DFT results

Within r2SCAN, Al3 Mn2 Ti3 [Immm] is found to have a 3d-projected electron count per Ti site in the occupied bands of 3.0, a Ti 3d-band center vs. E_F (occupied states) of -1.52 eV, a 3d-projected electron count per Mn site in the occupied bands of 5.8, a Mn 3d-band center vs. E_F (occupied states) of -2.33 eV, a 3p-projected electron count per Al site in the occupied bands of 2.5 and an Al 3p-band center vs. E_F (occupied states) of -2.93 eV.
Within r2SCAN, As1 Cu1 O1 Se1 [P21] is found to have a 3d-projected electron count per Cu site in the occupied bands of 9.8, a barycentre of the filled part of the Cu 3d band referenced to the valence band edge E_v of -2.32 eV, a 4s-projected electron count per As site in the occupied bands of 1.6, a barycentre of the filled part of the As 4s band referenced to the valence band edge E_v of -9.58 eV, a 4p-projected electron count per As site in the occupied bands of 1.9 and a barycentre of the filled part of the As 4p band referenced to the valence band edge E_v of -5.01 eV.
Within r2SCAN+rVV10, Na3Li3CdI8 [R-3m] is found to have a 4d-projected electron count per Cd site in the occupied bands of 10, a barycentre of the filled part of the Cd 4d band referenced to the valence band edge E_v of -7.50 eV, a 5p-projected electron count per I site in the occupied bands of 5.7 and a barycentre of the filled part of the I 5p band referenced to the valence band edge E_v of -1.23 eV.
Ir1 La2 Mg4 Rh1 [Amm2] was studied in r2SCAN, where its 5d-projected electron count per La site in the occupied bands equals 2.6, its La 5d-band center vs. E_F (occupied states) equals -2.04 eV, its 4f-projected electron count per La site in the occupied bands equals 0.2, its La 4f-band center vs. E_F (occupied states) equals -1.52 eV, its 4d-projected electron count per Rh site in the occupied bands equals 8.7 and its Rh 4d-band center vs. E_F (occupied states) equals -2.21 eV.
Cu1 Pd4 W1 [Pmmm] was studied in r2SCAN, where its 5d-projected electron count per W site in the occupied bands equals 4.8, its W 5d-band center vs. E_F (occupied states) equals -3.16 eV, its 4d-projected electron count per Pd site in the occupied bands equals 9.3, its Pd 4d-band center vs. E_F (occupied states) equals -3.23 eV, its 3d-projected electron count per Cu site in the occupied bands equals 9.8 and its Cu 3d-band center vs. E_F (occupied states) equals -2.26 eV.
Within r2SCAN+U, Cu5SnO4(BO3)2 [P21/c] is found to have a 2p-projected electron count per B site in the occupied bands of 1.0, a barycentre of the filled part of the B 2p band referenced to the valence band edge E_v of -5.25 eV, a 2p-projected electron count per O site in the occupied bands of 5.1 and a barycentre of the filled part of the O 2p band referenced to the valence band edge E_v of -3.54 eV.
Within r2SCAN+rVV10, Cl5 K2 Rb1 Zn1 [I4/mcm] is found to have a 4p-projected electron count per Rb site in the occupied bands of 6.0, a barycentre of the filled part of the Rb 4p band referenced to the valence band edge E_v of -8.81 eV, a 3p-projected electron count per K site in the occupied bands of 6.0, a barycentre of the filled part of the K 3p band referenced to the valence band edge E_v of -11.61 eV, a 3d-projected electron count per Zn site in the occupied bands of 10 and a barycentre of the filled part of the Zn 3d band referenced to the valence band edge E_v of -5.39 eV.
Within r2SCAN, Ag1 Mn1 O6 Pt1 [C2/c] is found to have a 2p-projected electron count per O site in the occupied bands of 4.8 and an O 2p-band center vs. E_F (occupied states) of -3.57 eV.
Pb2NiNpO8 [Cmmm] was studied in r2SCAN+U, where its 6s-projected electron count per Pb site in the occupied bands equals 0.9, its barycentre of the filled part of the Pb 6s band referenced to the valence band edge E_v equals -7.14 eV, its 6p-projected electron count per Pb site in the occupied bands equals 0.8, its barycentre of the filled part of the Pb 6p band referenced to the valence band edge E_v equals -3.58 eV, its 3d-projected electron count per Ni site in the occupied bands equals 8.2 and its barycentre of the filled part of the Ni 3d band referenced to the valence band edge E_v equals -2.49 eV.
La3Ni3Ga [Cmcm] was studied in r2SCAN, where its 5d-projected electron count per La site in the occupied bands equals 2.3, its La 5d-band center vs. E_F (occupied states) equals -1.93 eV, its 4f-projected electron count per La site in the occupied bands equals 0.2, its La 4f-band center vs. E_F (occupied states) equals -1.53 eV, its 3d-projected electron count per Ni site in the occupied bands equals 8.8 and its Ni 3d-band center vs. E_F (occupied states) equals -1.83 eV.
Ca2 O5 Se2 Ti2 [C2/m] was studied in r2SCAN, where its 3d-projected electron count per Ti site in the occupied bands equals 2.0, its barycentre of the filled part of the Ti 3d band referenced to the valence band edge E_v equals -5.29 eV, its 2p-projected electron count per O site in the occupied bands equals 5.0, its barycentre of the filled part of the O 2p band referenced to the valence band edge E_v equals -4.38 eV, its 4p-projected electron count per Se site in the occupied bands equals 4.7 and its barycentre of the filled part of the Se 4p band referenced to the valence band edge E_v equals -2.46 eV.
CsBaB3O6 [P321] was studied in r2SCAN, where its 2p-projected electron count per O site in the occupied bands equals 5.0 and its barycentre of the filled part of the O 2p band referenced to the valence band edge E_v equals -2.78 eV.
Ag1 Cl8 Na6 [Fm-3m] was studied in r2SCAN, where its 4d-projected electron count per Ag site in the occupied bands equals 9.6, its Ag 4d-band center vs. E_F (occupied states) equals -3.15 eV, its 3p-projected electron count per Cl site in the occupied bands equals 5.7 and its Cl 3p-band center vs. E_F (occupied states) equals -2.15 eV.
Bi3 Ge1 In12 [P4/mmm] was studied in r2SCAN, where its 4p-projected electron count per Ge site in the occupied bands equals 2.4, its Ge 4p-band center vs. E_F (occupied states) equals -2.70 eV, its 6s-projected electron count per Bi site in the occupied bands equals 1.8, its Bi 6s-band center vs. E_F (occupied states) equals -10.60 eV, its 6p-projected electron count per Bi site in the occupied bands equals 3.0 and its Bi 6p-band center vs. E_F (occupied states) equals -2.73 eV.
Within r2SCAN, F8 Rb2 Sn1 [C2/m] is found to have a 4p-projected electron count per Rb site in the occupied bands of 6.0, a barycentre of the filled part of the Rb 4p band referenced to the valence band edge E_v of -6.34 eV, a 5s-projected electron count per Sn site in the occupied bands of 0.5, a barycentre of the filled part of the Sn 5s band referenced to the valence band edge E_v of -4.68 eV, a 5p-projected electron count per Sn site in the occupied bands of 0.7 and a barycentre of the filled part of the Sn 5p band referenced to the valence band edge E_v of -2.40 eV.
Within r2SCAN, Al9 Ca3 Ga2 [Immm] is found to have a 4s-projected electron count per Ga site in the occupied bands of 1.2, a Ga 4s-band center vs. E_F (occupied states) of -6.33 eV, a 4p-projected electron count per Ga site in the occupied bands of 2.3, a Ga 4p-band center vs. E_F (occupied states) of -3.72 eV, a 3p-projected electron count per Al site in the occupied bands of 2.3 and an Al 3p-band center vs. E_F (occupied states) of -3.27 eV.
Ti2SnS [R3m] was studied in r2SCAN, where its 3p-projected electron count per S site in the occupied bands equals 4.5 and its S 3p-band center vs. E_F (occupied states) equals -6.29 eV.
Ca1 Pd8 Sr3 [R3m] was studied in r2SCAN, where its 4d-projected electron count per Pd site in the occupied bands equals 9.5 and its Pd 4d-band center vs. E_F (occupied states) equals -2.72 eV.
Within r2SCAN, yttrium oxysulphide [P63/mmc] is found to have a 4d-projected electron count per Y site in the occupied bands of 1.4, a barycentre of the filled part of the Y 4d band referenced to the valence band edge E_v of -3.01 eV, a 2p-projected electron count per O site in the occupied bands of 4.9, a barycentre of the filled part of the O 2p band referenced to the valence band edge E_v of -2.79 eV, a 3p-projected electron count per S site in the occupied bands of 4.8 and a barycentre of the filled part of the S 3p band referenced to the valence band edge E_v of -1.54 eV.
Within r2SCAN+rVV10, As1 Bi1 Se3 [P21/m] is found to have a 6s-projected electron count per Bi site in the occupied bands of 2.0, a barycentre of the filled part of the Bi 6s band referenced to the valence band edge E_v of -10.37 eV, a 6p-projected electron count per Bi site in the occupied bands of 2.3, a 4s-projected electron count per As site in the occupied bands of 1.9, a barycentre of the filled part of the As 4s band referenced to the valence band edge E_v of -10.53 eV and a 4p-projected electron count per As site in the occupied bands of 2.7.
O7 Os1 Y3 [C2221] was studied in r2SCAN, where its 4d-projected electron count per Y site in the occupied bands equals 1.1, its barycentre of the filled part of the Y 4d band referenced to the valence band edge E_v equals -3.53 eV, its 5d-projected electron count per Os site in the occupied bands equals 5.2, its barycentre of the filled part of the Os 5d band referenced to the valence band edge E_v equals -4.32 eV, its 2p-projected electron count per O site in the occupied bands equals 4.9 and its barycentre of the filled part of the O 2p band referenced to the valence band edge E_v equals -3.25 eV.
Within r2SCAN, Mg1 O10 Te2 V2 [P-1] is found to have a 3d-projected electron count per V site in the occupied bands of 2.9, a barycentre of the filled part of the V 3d band referenced to the valence band edge E_v of -3.72 eV, a 5s-projected electron count per Te site in the occupied bands of 1.4, a barycentre of the filled part of the Te 5s band referenced to the valence band edge E_v of -8.10 eV, a 5p-projected electron count per Te site in the occupied bands of 1.8 and a barycentre of the filled part of the Te 5p band referenced to the valence band edge E_v of -4.44 eV.
As1 Ca1 N1 Ni2 [Cmcm] was studied in r2SCAN, where its 2p-projected electron count per N site in the occupied bands equals 4.5 and its N 2p-band center vs. E_F (occupied states) equals -3.90 eV.
Within r2SCAN, In4 Pt1 Y5 [P4/mmm] is found to have a 5p-projected electron count per In site in the occupied bands of 2.3 and an In 5p-band center vs. E_F (occupied states) of -2.21 eV.
Within r2SCAN, ZrCuGaAl [Pmmm] is found to have a 4d-projected electron count per Zr site in the occupied bands of 3.4, a Zr 4d-band center vs. E_F (occupied states) of -2.18 eV, a 3d-projected electron count per Cu site in the occupied bands of 9.7, a Cu 3d-band center vs. E_F (occupied states) of -3.04 eV, a 4s-projected electron count per Ga site in the occupied bands of 1.1 and a Ga 4s-band center vs. E_F (occupied states) of -6.71 eV.
La2 Ru1 Sn2 [C2/m] was studied in r2SCAN, where its 5s-projected electron count per Sn site in the occupied bands equals 1.3, its Sn 5s-band center vs. E_F (occupied states) equals -7.35 eV, its 5p-projected electron count per Sn site in the occupied bands equals 2.7 and its Sn 5p-band center vs. E_F (occupied states) equals -2.20 eV.
Ba2 Mn1 O22 Sr6 Ti7 [Cmm2] was studied in r2SCAN+U, where its 2p-projected electron count per O site in the occupied bands equals 5.1 and its barycentre of the filled part of the O 2p band referenced to the valence band edge E_v equals -4.00 eV.
Within r2SCAN, Cu1 Ru5 Y6 [Immm] is found to have a 4d-projected electron count per Y site in the occupied bands of 2.1, an Y 4d-band center vs. E_F (occupied states) of -1.86 eV, a 4d-projected electron count per Ru site in the occupied bands of 7.5, a Ru 4d-band center vs. E_F (occupied states) of -1.49 eV, a 3d-projected electron count per Cu site in the occupied bands of 9.7 and a Cu 3d-band center vs. E_F (occupied states) of -3.09 eV.
Mg4PdAg5 [C2/m] was studied in r2SCAN, where its 4d-projected electron count per Pd site in the occupied bands equals 9.7, its Pd 4d-band center vs. E_F (occupied states) equals -2.86 eV, its 4d-projected electron count per Ag site in the occupied bands equals 9.9 and its Ag 4d-band center vs. E_F (occupied states) equals -5.22 eV.
Within r2SCAN+U, Am1 Ba2 Cu2 Nb1 O8 [P4/mmm] is found to have a 5p-projected electron count per Ba site in the occupied bands of 5.9, a barycentre of the filled part of the Ba 5p band referenced to the valence band edge E_v of -12.35 eV, a 3d-projected electron count per Cu site in the occupied bands of 9.3, a barycentre of the filled part of the Cu 3d band referenced to the valence band edge E_v of -4.50 eV, a 6d-projected electron count per Am site in the occupied bands of 1.2 and a barycentre of the filled part of the Am 6d band referenced to the valence band edge E_v of -4.35 eV.
Within r2SCAN, Bi2 Cl1 Dy1 O4 [P4/mmm] is found to have a 5d-projected electron count per Dy site in the occupied bands of 1.1, a barycentre of the filled part of the Dy 5d band referenced to the valence band edge E_v of -2.91 eV, a 6s-projected electron count per Bi site in the occupied bands of 1.7, a barycentre of the filled part of the Bi 6s band referenced to the valence band edge E_v of -8.14 eV, a 6p-projected electron count per Bi site in the occupied bands of 1.4 and a barycentre of the filled part of the Bi 6p band referenced to the valence band edge E_v of -3.37 eV.
Br6 In1 K1 Mn2 [C2/c] was studied in r2SCAN+U+rVV10, where its 5p-projected electron count per In site in the occupied bands equals 0.9, its 4p-projected electron count per Br site in the occupied bands equals 5.6 and its barycentre of the filled part of the Br 4p band referenced to the valence band edge E_v equals -2.61 eV.